ordered NaCoP0.25As0.75 (#25) was studied in PET-OMat-S (machine-learned potential) (remark: without LO-TO splitting), where its highest zone-center phonon equals 359 cm⁻¹.

the molybdenum manganese oxide MoMn3O8 (#10) was studied in SevenNet-l3i5 (machine-learned potential) (remark: without LO-TO splitting), where its highest zone-center phonon equals 656 cm⁻¹.

the lanthanum zinc zirconium oxide La2ZnZrO6 (#225) was studied in MACE-MPA-0 (machine-learned potential) (remark: without LO-TO splitting), where its highest zone-center phonon equals 792 cm⁻¹.

Within r²SCAN, AlCu intermetallic (#187) (+2.4% biaxial strain in the (0001) plane) (remark: without LO-TO splitting) is found to have a highest zone-center phonon of 311 cm⁻¹.